DFT results

With HSE06 on r²SCAN geometries, we obtain for an O atom (bonded to 1 In and 3 Zn; 3.34 Å from the defect) at an O vacancy holding two H (charge +2; as one H on metal and a hydroxyl; the missing O was bonded to 2 In and 1 Zn; nearest metals Zn at 1.9 Å, In at 2.0 Å, In at 2.0 Å, In at 3.2 Å and Zn at 3.9 Å) in amorphous In-Zn-O with In:Zn = 1:2 (remark: such values missed their lab check; a learned potential made the glass; the sign means little, as η is near 1) a ¹⁷O C_Q of 1.90 MHz.
With HSE06 ΔSCF on r²SCAN+rVV10 geometries, we obtain for a C atom (in a molecule with no bond to the surface; bonded to 3 H and N; one of 4 alike) of intact adsorbed SiH2(NMe2)2 on α-cristobalite SiO2(101) with 4.9 single silanols per nm² (coverage 0.61 per nm²) (remark: its lab check passed, but had no case like this) a C 1s core-level binding energy (CLBE, from the surface's pre-adsorption vacuum level, aligned to one measured peak) of 291.67 eV.
With r2SCAN, we obtain for the Mn_Cu–Cl_Cu defect pair in Cu (space group No. 225) (pair at r = 4.99 Å, sites 5.05 Å apart in the undistorted lattice, 1 matrix atom neighbouring both, periodic cell of 108 sites) a local magnetic moment on Mn of 3.92 μB and a local magnetic moment on Cl of 0.00 μB.
With r²SCAN-D4/SMD//B3LYP-D4 with 12 explicit outer waters, we obtain for the reaction [TeO(C2H3O2)(OH)4]⁻(aq) ⇌ [TeO2(C2H3O2)(OH)3]²⁻(aq) + H⁺(aq) (ligand, in any protonation state: acetate) (remark: the same calculation in ωB97M-V/SMD missed its lab check; the method's mean absolute error on like measurements is 2.6 log units) a pK_a at 25 °C of 7.0.
With r2SCAN, we obtain for polar orthorhombic (Pca21) HfO2 with Ho on 6.25% of the cation sites and compensating vacancies on 1.56% of the O sites (stress-free, one quasi-random Hf30Ho2O63 cell, single domain, axis 1 the long one and 3 along the polarization as counted from fluorite) (remark: not checked against measurements) an elastic constant C44 of 90 GPa, an elastic constant C55 of 81 GPa and an elastic constant C66 of 121 GPa.
Calculations on one impact of a neutral 25 eV Ar atom on monolayer of WSe2 (incident along the normal, on a line that passes 1.12 Å from Se at the top and 1.16 Å from W 1.7 Å below the top, slab at 0 K) with RPBE molecular dynamics (remark: not checked against measurements; one trajectory, not a mean) yield a final number of broken substrate bonds of 0.00.
Calculations on randomly placed Re atoms on Al sites in RuAl (space group Pm-3m) (11.8 per 100 lattice sites, or 24% of the Al sites, atoms at rest, averaged over directions) with LDA + Kubo-Greenwood on PBEsol geometries yield a residual (zero-temperature) resistivity of 177 μΩ cm and a residual electrical resistivity normalized by defect concentration of 15 μΩ cm per % of sites.
Calculations on the reaction Al* + 3 F* + 3 HNMe2(g) → Al vacancy + Al(NMe2)3(g) + 3 HF(g) at a top Al atom (originally bonded to 5 F) on (11-20)-oriented α-AlF3 (A = 1.39 nm² per surface cell) with RPBE//r²SCAN+rVV10 (remark: r2SCAN+rVV10 missed its lab check on which materials etch) yield an energy of the overall reaction per atom removed of 5.63 eV.
With harmonic transition-state theory on RPBE//rev-vdW-DF2, we obtain for the reaction Ru(EtCp)2* → Ru(EtCp)* + (EtCp)* on Ru(0001) precovered with 7.5 CO per nm² (lateral cell area: 1.59 nm²) (remark: DFT didn't follow the whole path; may be too fast, as any rise to the separated fragments isn't counted; the reactant is unbound in this method, so this means little) a log₁₀ of the forward rate constant k_f (s⁻¹) at 200 °C of -3.2, a log₁₀ of the forward rate constant k_f (s⁻¹) at 300 °C of -0.4 and a log₁₀ of the forward rate constant k_f (s⁻¹) at 400 °C of 1.5.
Calculations on the reaction Fe(CH3)* + Cl* → Fe vacancy + FeCl(CH3)(g) at a top Fe atom (originally bonded to 5 Cl) on FeCl2(10-14) (1.50 nm² cell) with r²SCAN+rVV10 (remark: not checked against measurements; includes a rearrangement of the surface; the vacancy's form may be peculiar to r2SCAN+rVV10) yield an energy change on desorption of the etch product of 1.97 eV.
With r²SCAN molecular dynamics, we obtain for the recoil ejection of HfCl from the surface of reconstructed clean monoclinic HfO2(001) in which each replaced O then gave way to 2 Cl, at 0.9 per nm² (single trajectory, 20.65 eV kick to the whole HfCl group along the outward normal (4 Hf-O surface bonds, Hf 1.77 Å below the topmost atom), 1.06 nm² cell at 0 K, fragment taken as the kicked atoms with the ligands they carried, less any lost on the way) (remark: may be off, as the trajectory didn't conserve energy well) a kinetic energy of the departing fragment along the surface normal at t = 13.51 fs of 18.53 eV, a kinetic energy of the departing fragment along the surface normal at t = 26.5 fs of 15.57 eV, a kinetic energy of the departing fragment along the surface normal at t = 39.99 fs of 12.68 eV, a kinetic energy of the departing fragment along the surface normal at t = 53.78 fs of 10.06 eV, a kinetic energy of the departing fragment along the surface normal at t = 73.38 fs of 7.08 eV and a kinetic energy of the departing fragment along the surface normal at t = 93.4 fs of 5.61 eV.
Calculations on Al on Zr's site next to C on O's site in monoclinic ZrO2 (space group P21/c) (charge 0, spin 1/2, on the O site with 3 Zr at a mean 2.09 Å, about C1 symmetry, nucleus: O with 4 Zr at 2.12 to 2.37 Å, 2.84 Å from the atom with the most spin) with r²SCAN on HSE06 geometries (remark: this charge is never the stable one; in a test radical the isotropic part was over 25% off the all-electron value) yield an a_iso(¹⁷O) of -10.4 MHz and an axial component of the ¹⁷O hyperfine tensor, (A∥ − A_iso)/2 of -2.75 MHz.
Calculations on a surface O atom (bonded to H and 2 Ti; 1.2 Å below the adsorbate-free surface's top heavy atom) beside intact adsorbed MoF6 on hydroxyl-covered anatase TiO2(001) with a terminal OH density of 4.7 × 10¹⁴ cm⁻² (θ = 0.78 nm⁻²) with PBEsol ΔSCF on r²SCAN+rVV10 geometries (remark: its lab check passed, but had no case like this; the real surface's full reconstruction is left out; at best metastable, as a reacted form is lower) yield an O 1s core-level binding energy (CLBE, from the surface's pre-adsorption vacuum level, aligned to one measured peak) of 537.10 eV and a ΔBE(O 1s) vs. the substrate peak of 1.41 eV.
Calculations on a vacancy of N in BN (space group F-43m) (net spin 1 μB at charge +2 and 0 μB at charge +1) with HISS (remark: this method missed its lab check) yield a (2+/+) double donor level above the valence band of 1.21 eV and a (2+/+) double donor level below the conduction band of 5.44 eV.
With DD-PBE0 on HSE06 geometries, we obtain for C on O's site next to Ge on Al's site in alpha-Al2O3 (space group R-3c) (charge 0, spin 1/2, about C1 symmetry, nucleus: O with 4 Al at 1.86 to 1.99 Å, 2.74 Å from the atom with the most spin, mean of 2 alike) an a_iso(¹⁷O) of -27.1 MHz, an axial component of the ¹⁷O hyperfine tensor, (A∥ − A_iso)/2 of -5.93 MHz, an oxygen-17 quadrupole coupling constant (QCC) of 2.33 MHz and a N↑ − N↓ in the atom's Voronoi cell of 0.039 electrons.
Calculations on HBr dissociation (HBr* → Br* + H*) on Al3Ti(110), Al terminated, at a Br precoverage of 8.6 per nm² (lateral cell area: 1.4 nm²) with r²SCAN+rVV10//rev-vdW-DF2 (remark: the same calculation in rev-vdW-DF2 missed its lab check on clean surfaces' barriers; the surface itself rearranges; the layer rearranges into a lower form than its reference; the layer has a lower arrangement that the search missed; counts from the reactant's rearranged layer; may include a further rebuilding of the surface) yield a transition-state energy relative to the adsorbed reactant of 0.94 eV.
Calculations on an O atom (bonded to 1 In, 1 Ga and 1 Zn; 3.08 Å from the defect) at interstitial H (charge -1; as H on metal; nearest metals Zn at 1.8 Å, In at 1.9 Å, Ga at 2.6 Å, Ga at 3.0 Å and In at 3.0 Å) in amorphous oxide with a metal composition of In:Ga:Zn = 3:2:1 with HSE06 on r²SCAN geometries (remark: such values missed their lab check; a learned potential made the glass; usually not the lowest form at this charge) yield a ¹⁷O C_Q of -3.49 MHz.
Calculations on oxygen trapped by the ruthenium vacancy in RuTi (space group No. 221) (O with 1 Ru and 4 Ti neighbors, including Ru vacancy formation, chemical potentials from gaseous O2 for O and the pure element for Ru) with r²SCAN+rVV10 on rescaled r²SCAN geometries (remark: not checked against measurements) yield an energy of solution ΔE_sol (ZPE not included) of -1.27 eV and a ZPE-corrected solution energy (ZPE from r2SCAN) of -1.23 eV.
Calculations on interstitial Ge (Ge_i) diffusion in zircon-type HfO4Si (path: the lowest for long-range travel along one line, charge +4) with PBEsol (remark: depends on the cell's size; not checked against measurements) yield an E_m of 1.08 eV.
Calculations on a free-standing (010) film of 6 cation layers cut from polar orthorhombic (Pca21) Hf0.5Zr0.5O2 (polar axis c, Hf and Zr in alternate planes, with 1 × (O replaced by 2 F) on each face per 27 Å² cell) with LDA on r²SCAN+rVV10 geometries (remark: not checked against measurements; the bare film is only metastable) yield a reaction energy ΔE_r of the pristine film with HF, releasing H2O, per O replaced by 2 F (negative if favourable) of -2.614 eV.
Calculations on the reaction Si2H6* + Cl* → SiH3SiH2* + HCl* on Si-terminated PtSi(011) (axes b < a < c) precovered with 6.3 Cl per nm² (lateral cell area: 1.58 nm²) with optB88-vdW//rev-vdW-DF2 (remark: not checked against measurements; the layer rearranges into a higher form than its reference, and a lower one may exist) yield an energy of reaction with all species adsorbed separately of 0.50 eV.
Calculations on a single Co adatom on the Co/Al(111) surface alloy with 25% Co in the top layer with RPBE (remark: the same calculation in r2SCAN+rVV10 missed its lab check on metal adatoms; the adatom is metastable, as it's lower once it enters or rearranges the surface; the adatom is partly embedded, or the surface buckles under it; probably depends on the cell's size; the clean slab's structure differs between functionals; the added element's arrangement is assumed) yield an atomic adsorption energy with respect to the isolated atom (negative means binding) of -5.325 eV.
Calculations on an unsupported Ø 0.57 nm nanowire with [100] axial orientation, made of OsSi (space group No. 221) (6-atom Os3Si3 repeat unit, axial transport at 300 K) with PBEsol + non-self-consistent spin-orbit coupling on rescaled r²SCAN geometries (remark: not checked against measurements; functionals differ widely on its moments; its moments gain little, and may vanish with more k-points; run without spin, though it may be magnetic) yield a ballistic conductance of 2.90 G₀, an area-specific ballistic conductance G_bal/A of 0.867 ×10¹⁵ S/m², a ballistic conductance per area normalized to the bulk value of 2.44 and a σ/σ_bulk in the constant relaxation time approximation with τ = τ_bulk of 1.12.
With r2SCAN, we obtain for an O atom (neighbours Ga at 1.87 Å (which has 4 O), In at 2.19 Å (5 O), In at 2.26 Å (3 O), In at 2.29 Å (6 O); 2.47 Å from the defect) at an O vacancy with one H 2.7 Å away (charge -1; as H on metal; the missing O was bonded to 2 In and 1 Ga; the metals nearest to the vacant site are In at 1.5 Å, Ga at 1.7 Å, In at 2.9 Å, Zn at 3.2 Å and In at 3.3 Å) in amorphous In-Ga-Zn oxide (In:Ga:Zn = 3:1:1) (remark: not checked against measurements; a learned potential made the glass; metals trap two of the electrons, and in HSE06 such forms are almost never as stable as charge +1; includes a lasting rearrangement of the glass; without the cell's charged background, about 0.2 eV higher per unit of positive charge; with the core hole its sign may differ) an initial-state contribution to the O 1s binding energy shift from the average over O atoms in the defect-free film of 0.72 eV and an initial-state ΔBE(O 1s) vs. the same atom without the defect of 0.87 eV.